Computed values

beta-Si$_{3}$N$_{4}$, O–Al defect pair ($\mathrm{O_{i}}$–$\mathrm{Al_{Si}}$), charge state -1 | DFT-r2SCAN (remark: such values missed their lab check) | Si 2p XPS binding energy shift from the pristine host (initial-state approximation, one atom 3.0 Å away from the defect center) -0.79 eV | initial-state chemical shift of the Si 2p binding energy with respect to the defect-free host, averaged over 2 atoms located 3.1 Å from the center of the defect -0.77 eV | initial-state chemical shift of the N 1s binding energy with respect to the defect-free host, averaged over 2 atoms located 3.4 Å from the center of the defect -0.45 eV | Si 2p XPS binding energy shift from the pristine host (initial-state approximation, one atom 3.7 Å away from the defect center) -0.28 eV
aqueous cleavage of the Si-O bond of Si(OSi(OH)3)2(OH)-OSi(OH)3 (a cluster model of SiO2) by HF, 3 added explicit waters, c(etchant) = 1 mol/L, along the associative path | ωB97M-V/SMD//B3LYP-D4 (remark: this method missed its lab check) | ΔG(separated reactants → reactant complex) at 25 °C 14.7 kJ mol⁻¹ | ΔG$_{TS1}$ referenced to the separate reactants (Si–F bond making and H transfer, T = 25 °C) 61.1 kJ mol⁻¹ | Gibbs free energy change for forming the intermediate adduct from the separated reactants at 25 °C 53.2 kJ mol⁻¹ | Gibbs energy ΔG of the post-reactive complex relative to the reactants at infinite separation (25 °C) 7.8 kJ mol⁻¹
the gas-phase dissociative ionization e⁻ + AlH2(NMe3) → AlH2 + NMe3⁺ + 2 e⁻ | PBE0-D3(BJ)//ωB97X-D3(BJ) (remark: not checked against measurements) | thermochemical threshold at 0 K 8.76 eV
self-adatom on the (311) surface of face-centered cubic copper, ideal bulk-truncated surface | r2SCAN + transition-state theory with r2SCAN vibrations (remark: this method missed its lab check) | lg D$_{defect}$ (D in cm²/s, 300 °C, along [0-11]) -5.5 | log10 of the surface mass-transport diffusivity δD (cm³/s) at 100 °C along [0-11] -18.0 | log10 of the surface mass-transport diffusivity δD (cm³/s) at 300 °C along [0-11] -15.3 | log10 of the surface mass-transport diffusivity δD (cm³/s) at 400 °C along [0-11] -14.6
a free-standing (111) film of 8 cation layers cut from polar orthorhombic (Pca21) HfO2, polar axis c, with 4 H2O taken up on each face per 45 Å² cell | one-shot HSE06 on r2SCAN+rVV10 orbitals and geometries (remark: not checked against measurements; some molecules are loosely bound and turn easily; sensitive to the arrangement of H; the k-mesh can miss a band edge) | surface ionization energy at the positive end of the polarization 3.64 eV | ionization energy of the negative polar surface 6.83 eV | E$_{ea}$ (positively polarised face) 0.86 eV | E$_{vac}$ − E$_{CBM}$ at the negative polar face 4.04 eV | computed band gap (counting any surface states) 2.79 eV
O atom elimination from WOI upon gas-phase electron capture to leave the WI⁻ anion | PBE0-D3(BJ)//ωB97X-D3(BJ) (remark: not checked against measurements; a ground state's spin is unsure) | thermochemical threshold at 0 K 5.80 eV
amorphous form of InGaZnO$_{4}$, Ga atom (bonded to 4 O; 3.55 Å from the defect) at an O vacancy holding one H (charge +1; as H on metal; the missing O was bonded to 2 In, 1 Ga and 1 Zn; nearest metals In at 2.0 Å, Zn at 2.1 Å, Ga at 2.2 Å, In at 2.8 Å and Zn at 3.2 Å) | LAK on r2SCAN geometries (remark: such values missed their lab check; a learned potential made the glass; the sign means little, as η is near 1) | ⁷¹Ga QCC (C_Q) 24.9 MHz
TiO$_{2}$ in the rutile structure with Ti partially replaced by Mg and Ta (4 and 8, respectively, in 12 formula units), lowest arrangement found, stress-free, space group P42/mnm, the ideal rutile cell's axes a ≤ b, single domain at 0 K and fixed strain | r2SCAN+rVV10 with PBEsol's Born charges and ε∞ (remark: this method missed its lab check; undoped rutile TiO2 comes out much too soft) | average static dielectric constant 29.5 | zero-frequency relative permittivity along a 29.0 | total (electronic + ionic) dielectric constant along b 29.0 | ε$_{c}$(0) 30.7
SiI$_{2}$N(C(CH$_{3}$)(NCH(CH$_{3}$)$_{2}$))(CH(CH$_{3}$)$_{2}$)* → SiIN(C(CH$_{3}$)(NCH(CH$_{3}$)$_{2}$))(CH(CH$_{3}$)$_{2}$)* + I* on the Ni-terminated δ-Ni$_{2}$Si(100) surface (axes b < a < c) | rev-vdW-DF2 (remark: not checked against measurements) | Δ$_{r}$E for separately adsorbed species -1.25 eV
Al$_{2}$O$_{3}$ layer on the (0001) surface of Al$_{0.25}$Ga$_{0.75}$N, O atom (bonded to 3 Al at 1.83 to 1.90 Å; 2.5 Å from the defect's centre; 1.3 Å into the amorphous Al2O3 from the interface at the N face (000-1) of Al0.25Ga0.75N) at an O vacancy (charge 0; 3.2 Å into the amorphous Al2O3 from the interface at the N face (000-1) of Al0.25Ga0.75N) in a stack | DFT-HSE06 (remark: one small model of the interface; the glass has partly ordered) | O IAO charge (ground state) -0.88 e
amorphous Ga-Zn oxide (Ga:Zn = 1:5), O atom (neighbours Zn at 1.94 Å (which has 3 O), Zn at 1.97 Å (4 O), Zn at 2.05 Å (4 O), Zn at 2.14 Å (4 O); 2.52 Å from the defect) at interstitial H (charge 0; as H on metal; nearest metals Zn at 1.7 Å, Zn at 1.7 Å, Zn at 2.4 Å, Ga at 3.0 Å and Ga at 3.3 Å) | DFT-r2SCAN (remark: a learned potential made the glass; this form is never the stable one in HSE06) | s-like net spin within the atom's PAW radius 0.004 electrons | p-orbital spin population in the atom's PAW sphere 0.139 electrons
wurtzite ZnO (P63mc), Sb on Zn's site, charge +1, no free-carrier scattering, 1e20 defects/cm³ | HSE06 (partly with r2SCAN force constants) + T-matrix and Boltzmann transport (remark: the same calculation in r2SCAN missed its lab check on dopants that give free carriers; the defect's scattering is probably a little low) | ⟨τ$_{ph}$-def⁻¹⟩ at 1.5 THz (IFC perturbation only) 98 ns⁻¹ | ⟨τ$_{ph}$-def⁻¹⟩ at 2 THz (IFC perturbation only) 180 ns⁻¹ | ⟨τ$_{ph}$-def⁻¹⟩ at 3 THz (IFC perturbation only) 52 ns⁻¹ | ⟨τ$_{ph}$-def⁻¹⟩ at 4 THz (IFC perturbation only) 51 ns⁻¹
reaction WCl$_{5}$(g) + SiH$_{4}$(g) → W(SiH$_{3}$)Cl$_{4}$(g) + HCl(g) | CCSD(T)//ωB97X-D3(BJ) (remark: not checked against measurements; strong spin-orbit coupling is left out; its basis overbinds saddles with such heavy atoms, so the barrier is probably too low) | doublet TS enthalpy relative to isolated reactants (T = 298 K) 107.2 kJ mol⁻¹
amorphous 1:3:6 indium-gallium-zinc oxide, Ga atom (neighbours O at 1.81, 1.84 and 1.85 Å; H at 1.73 Å; nearest metal Zn at 2.95 Å; 1.73 Å from the defect) at an O vacancy holding two H (charge +2; as one H on metal and a hydroxyl; the missing O was bonded to 1 In, 1 Ga and 2 Zn; nearest metals Ga at 1.9 Å, Zn at 2.0 Å, Zn at 2.2 Å, In at 3.1 Å and Ga at 3.5 Å) | LAK on r2SCAN geometries (remark: such values missed their lab check; a learned potential made the glass) | ⁷¹Ga QCC (C_Q) 26.6 MHz | EFG asymmetry parameter η 0.18
cubic boron arsenide (F-43m, No. 216), Cu-on-B substitution, [defect] = 1×10²⁰ cm⁻³, q = -2, ignoring scattering from mobile carriers | PBEsol (partly with r2SCAN force constants) + T-matrix and Boltzmann transport (remark: the same calculation in r2SCAN missed its lab check on dopants that give free carriers) | ⟨τ$_{ph}$-def⁻¹⟩ at 1.5 THz (IFC perturbation only) 0.26 ns⁻¹ | ⟨τ$_{ph}$-def⁻¹⟩ at 2 THz (IFC perturbation only) 0.90 ns⁻¹ | ⟨τ$_{ph}$-def⁻¹⟩ at 3 THz (IFC perturbation only) 8.5 ns⁻¹ | ⟨τ$_{ph}$-def⁻¹⟩ at 4 THz (IFC perturbation only) 100 ns⁻¹ | ⟨τ$_{ph}$-def⁻¹⟩ at 6 THz (IFC perturbation only) 50 ns⁻¹ | ⟨τ$_{ph}$-def⁻¹⟩ at 8 THz (IFC perturbation only) 29 ns⁻¹
HfSiO$_{4}$/Si(001) stack, Si dangling bond (backed by three Si) (charge 0; spin moment 1 μB; 0.7 Å into the Si from the interface; nearest its centre are Si at 0.0 Å, Si at 2.3 Å and Si at 2.3 Å) in a stack | PBEsol on HSE06 geometries (remark: atoms' shifts narrowly missed their lab check; one small model of the interface) | initial-state O 1s XPS shift produced by the defect at a single atomic site 3.9 Å from its center -0.01 eV | initial-state Si 2p XPS shift produced by the defect at a single atomic site 3.9 Å from its center 0.00 eV | defect-induced Si 2p BE shift without final-state effects (mean of 4 atoms 4.0 Å from the defect center) 0.01 eV | initial-state O 1s XPS shift produced by the defect at a single atomic site 4.1 Å from its center 0.01 eV | initial-state O 1s XPS shift produced by the defect at a single atomic site 4.2 Å from its center -0.01 eV